Sr2Pd2In in C2/c
functional: r2SCAN+rVV10
density of states within about 0.2 eV of the Fermi energy: 0.365 states/eV per atom

Ta5NbSb2 in P-4m2, under biaxial strain of -1% in the (001) plane
functional: LAK
density of states within about 0.2 eV of the Fermi energy: 0.326 states/eV per atom
total energy per atom referenced to zero strain: 5.265 meV per atom
half-trace of the in-plane stress tensor (compression negative): -4.424 GPa

hcp thallium, P = 1.5 GPa
functional: GGA-PBEsol
density of states within about 0.2 eV of the Fermi energy: 0.439 states/eV per atom
avg. Fermi velocity v_F: 11.01 10⁵ m/s

purple gold (AuAl2), +0.5% [111] uniaxial strain
functional: GGA-PBEsol
density of states within about 0.2 eV of the Fermi energy: 0.305 states/eV per atom
avg. Fermi velocity v_F: 10.88 10⁵ m/s
total energy per atom referenced to zero strain: 0.209 meV per atom
uniaxial stress σ (positive in tension): 0.730 GPa

MoCrC2Te2 in P2/m
functional: GGA-PBEsol
density of states within about 0.2 eV of the Fermi energy: 0.451 states/eV per atom

CuIn2Sn2 in C2/c, under biaxial strain of -1% in the (100) plane
functional: GGA-PBEsol
density of states within about 0.2 eV of the Fermi energy: 0.387 states/eV per atom
half-trace of the in-plane stress tensor (compression negative): -1.158 GPa

Hf2ZrTiN4 in Cm
functional: GGA-PBE
density of states within about 0.2 eV of the Fermi energy: 0.366 states/eV per atom

Ba2SbNbO6 in Amm2, at 7.5 GPa
functional: r²SCAN
density of states within about 0.2 eV of the Fermi energy: 0.195 states/eV per atom

W2MoSi6 in Fmmm, +1.5% uniaxial strain along [001]
functional: GGA-PBEsol
density of states within about 0.2 eV of the Fermi energy: 0.081 states/eV per atom
total energy per atom referenced to zero strain: 4.326 meV per atom
uniaxial stress σ (positive in tension): 6.784 GPa

Hg6Sb3As in R-3m
functional: DFT-LDA
remark: doubtful
density of states within about 0.2 eV of the Fermi energy: 0.504 states/eV per atom

GeGa2Te4 in R3m
functional: r²SCAN
remark: doubtful
density of states within about 0.2 eV of the Fermi energy: 0.208 states/eV per atom

Ir7Pt in Cmmm, under biaxial strain of -2.4% in the (010) plane
functional: vdW-DF-C09
density of states within about 0.2 eV of the Fermi energy: 0.933 states/eV per atom
total energy per atom referenced to zero strain: 30.32 meV per atom
half-trace of the in-plane stress tensor (compression negative): -15.54 GPa

Ti2PSn in P63/mmc
functional: GGA-PBE
density of states within about 0.2 eV of the Fermi energy: 0.795 states/eV per atom

lanthanum tritelluride, 2D slab
functional: revPBE
remark: doubtful
density of states within about 0.2 eV of the Fermi energy: 0.229 states/eV per atom

MnFe2Ni3 in P4/mmm, under biaxial strain of +0.5% in the (001) plane
functional: GGA-PBE
density of states within about 0.2 eV of the Fermi energy: 1.061 states/eV per atom
spin polarization P close to the Fermi level: 6.27 %
largest atomic spin magnetic moment: 2.667 μB
total energy per atom referenced to zero strain: 0.632 meV per atom
half-trace of the in-plane stress tensor (compression negative): 0.101 GPa

TiBiFe2O6 in R3
functional: DFT-LDA
density of states within about 0.2 eV of the Fermi energy: 0.817 states/eV per atom
spin polarization P close to the Fermi level: 12.11 %
largest atomic spin magnetic moment: 3.403 μB